gas-phase DEA reaction MoCl$_3$Br$_2$ + e⁻ → MoCl$_3$Br⁻ + Br; B2GP-PLYP-D3(BJ)//ωB97X-D3(BJ) (remark: not checked against measurements); thermodynamic threshold (T = 0 K) -1.14 eV
the gas-phase dissociative electron attachment e⁻ + Ru(EtCp)Me(CO) → Ru(EtCp)(CO)⁻ + CH3; r2SCAN-D4//ωB97X-D3(BJ) (remark: not checked against measurements); thermodynamic threshold (T = 0 K) 1.11 eV
electron-induced cleavage of a free TaCl$_3$(NH$_2$) molecule into neutral TaCl$_3$, the NH$_2$⁺ fragment ion and 2 outgoing electrons; ωB97M-V//ωB97X-D3(BJ) (remark: not checked against measurements; a ground state's spin is unsure; spin-contaminated); thermodynamic threshold (T = 0 K) 15.12 eV
the gas-phase ion-pair formation e⁻ + AsHEt → AsEt⁺ + H⁻ + e⁻; CCSD(T)//ωB97X-D3(BJ) (remark: not checked against measurements); thermodynamic threshold (T = 0 K) 10.65 eV
gas-phase ion-pair formation e⁻ + InMe2(tBu) → InMe2⁻ + tBu⁺ + e⁻; PBE0-D3(BJ)//ωB97X-D3(BJ) (remark: not checked against measurements); thermodynamic threshold (T = 0 K) 7.60 eV
gas-phase DI process e⁻ + Co(CO)(NO)(OH$_2$) → 2e⁻ + Co(CO)(OH$_2$)⁺ + NO; r2SCAN-D4//ωB97X-D3(BJ) (remark: not checked against measurements); thermodynamic threshold (T = 0 K) 8.70 eV
gas-phase dissociative electron attachment e⁻ + BCl(NEtMe) → B(NEtMe) + Cl⁻; CCSD(T)//ωB97X-D3(BJ) (remark: not checked against measurements); thermodynamic threshold (T = 0 K) 0.12 eV
gas-phase dissociative ionization e⁻ + TiCpMe2 → TiMe2⁺ + Cp + 2 e⁻; CCSD(T)//ωB97X-D3(BJ) (remark: not checked against measurements); thermodynamic threshold (T = 0 K) 11.16 eV
gas-phase ion-pair formation e⁻ + SiHEt2 → SiEt2⁺ + H⁻ + e⁻; r2SCAN-D4//ωB97X-D3(BJ) (remark: not checked against measurements); thermodynamic threshold (T = 0 K) 9.58 eV
gas-phase DEA reaction RuO$_3$F$_2$ + e⁻ → RuO$_2$F$_2$⁻ + O; ωB97M-V//ωB97X-D3(BJ) (remark: not checked against measurements; unsure, as CCSD(T) disagrees; spin-contaminated); thermodynamic threshold (T = 0 K) -2.12 eV
the gas-phase ion-pair formation e⁻ + Si(vinyl)4 → Si(vinyl)3⁺ + C2H3⁻ + e⁻; B2GP-PLYP-D3(BJ)//ωB97X-D3(BJ) (remark: not checked against measurements); thermodynamic threshold (T = 0 K) 9.43 eV
the gas-phase dissociative electron attachment e⁻ + Te(NMe2)2 → Te(NMe2)⁻ + NMe2; B2GP-PLYP-D3(BJ)//ωB97X-D3(BJ) (remark: not checked against measurements); thermodynamic threshold (T = 0 K) 0.20 eV
gas-phase dissociative ionization e⁻ + WCl5(OEt) → WCl4(OEt) + Cl⁺ + 2 e⁻; r2SCAN-D4//ωB97X-D3(BJ) (remark: not checked against measurements); thermodynamic threshold (T = 0 K) 15.68 eV
dissociative electron ionisation of an isolated SnCl(NH$_2$) molecule giving neutral Sn(NH$_2$), Cl⁺ and 2 outgoing electrons; B2GP-PLYP-D3(BJ)//ωB97X-D3(BJ) (remark: not checked against measurements); thermodynamic threshold (T = 0 K) 16.97 eV
the gas-phase dissociative electron attachment e⁻ + ZrCl3(NSi2H6) → ZrCl2(NSi2H6)⁻ (rearranged) + Cl; ωB97M-V//ωB97X-D3(BJ) (remark: not checked against measurements); thermodynamic threshold (T = 0 K) 3.62 eV
the gas-phase dissociative electron attachment e⁻ + ZnMeCl → ZnMe + Cl⁻; PBE0-D3(BJ)//ωB97X-D3(BJ) (remark: not checked against measurements); thermodynamic threshold (T = 0 K) 1.10 eV
gas-phase ion-pair formation e⁻ + thd → (CH3)3CCCHC(O)C(CH3)3⁺ + O⁻ + e⁻, parent molecule: the neutral radical of the 2,2,6,6-tetramethyl-3,5-heptanedionato ligand; PBE0-D3(BJ)//ωB97X-D3(BJ) (remark: not checked against measurements); thermodynamic threshold (T = 0 K) 10.85 eV
the gas-phase ion-pair formation e⁻ + NiF(dmap) → NiF⁻ + dmap⁺ (rearranged) + e⁻, dmap: 1-dimethylamino-2-propoxo; r2SCAN-D4//ωB97X-D3(BJ) (remark: not checked against measurements; a ground state's spin is unsure); thermodynamic threshold (T = 0 K) 8.19 eV
gas-phase dissociative ionization e⁻ + SiMe(OH) → SiMe + OH⁺ + 2 e⁻; B2GP-PLYP-D3(BJ)//ωB97X-D3(BJ) (remark: not checked against measurements); thermodynamic threshold (T = 0 K) 18.13 eV
electron-impact ion-pair formation from gas-phase Ni(O)H giving NiO⁺ and H⁻; r2SCAN-D4//ωB97X-D3(BJ) (remark: not checked against measurements; a ground state's spin is unsure); thermodynamic threshold (T = 0 K) 10.65 eV
gas-phase ion-pair formation e⁻ + Me2S → CH3SCH2⁺ + H⁻ + e⁻, parent molecule: dimethyl sulfide; PBE0-D3(BJ)//ωB97X-D3(BJ) (remark: not checked against measurements); thermodynamic threshold (T = 0 K) 10.31 eV
the gas-phase dissociative electron attachment e⁻ + GaBr3(CO) → GaBr2(CO)⁻ (as loosely held pieces) + Br; PBE0-D3(BJ)//ωB97X-D3(BJ) (remark: not checked against measurements); thermodynamic threshold (T = 0 K) 0.60 eV
electron-impact ion-pair formation from gas-phase NbF$_2$Cl$_3$ giving NbFCl$_3$⁺ and F⁻; PBE0-D3(BJ)//ωB97X-D3(BJ) (remark: not checked against measurements); thermodynamic threshold (T = 0 K) 9.28 eV
gas-phase dissociative ionization e⁻ + Sn(NHMe)(NEtMe) → Sn(NHMe) + NEtMe⁺ (rearranged) + 2 e⁻; PBE0-D3(BJ)//ωB97X-D3(BJ) (remark: not checked against measurements); thermodynamic threshold (T = 0 K) 7.78 eV
the gas-phase ion-pair formation e⁻ + CHF2O → COF2⁺ + H⁻ + e⁻, parent molecule: difluoromethoxy radical; B2GP-PLYP-D3(BJ)//ωB97X-D3(BJ) (remark: not checked against measurements); thermodynamic threshold (T = 0 K) 12.52 eV
IrF + O⁻ channel of DEA to gaseous IrOF; PBE0-D3(BJ)//ωB97X-D3(BJ) (remark: not checked against measurements; includes a large, rough spin-orbit shift); thermodynamic threshold (T = 0 K) 4.26 eV
gas-phase dissociative ionization e⁻ + 1,3,5-C6H3F3 → C6H2F3 (SMILES Fc1[c]c(F)cc(F)c1) + H⁺ + 2 e⁻, parent molecule: 1,3,5-trifluorobenzene; PBE0-D3(BJ)//ωB97X-D3(BJ); thermodynamic threshold (T = 0 K) 18.57 eV
reaction N$_2$H(g) + e⁻ → NH⁺(g) + N(g) + 2e⁻, parent molecule: diazenyl radical; ωB97M-V//ωB97X-D3(BJ) (remark: not checked against measurements; a ground state's spin is unsure; the neutral has a lower form); thermodynamic threshold (T = 0 K) 19.51 eV
the gas-phase dissociative electron attachment e⁻ + WSCl → WS⁻ + Cl; B2GP-PLYP-D3(BJ)//ωB97X-D3(BJ) (remark: not checked against measurements; includes a large, rough spin-orbit shift; a ground state's spin is unsure; spin-contaminated); thermodynamic threshold (T = 0 K) 3.29 eV
gas-phase dissociative electron attachment e⁻ + Si(OEt)2 → Si(OEt) + OEt⁻; PBE0-D3(BJ)//ωB97X-D3(BJ) (remark: not checked against measurements); thermodynamic threshold (T = 0 K) 3.04 eV
gas-phase DEA reaction Ta(O)H$_2$ + e⁻ → TaH$_2$⁻ + O; B2GP-PLYP-D3(BJ)//ωB97X-D3(BJ) (remark: not checked against measurements; a ground state's spin is unsure; spin-contaminated); thermodynamic threshold (T = 0 K) 7.90 eV
gas-phase ion-pair formation e⁻ + SnCl3(NHtBu) → SnCl3⁻ + NHtBu⁺ (rearranged) + e⁻; B2GP-PLYP-D3(BJ)//ωB97X-D3(BJ) (remark: not checked against measurements); thermodynamic threshold (T = 0 K) 3.71 eV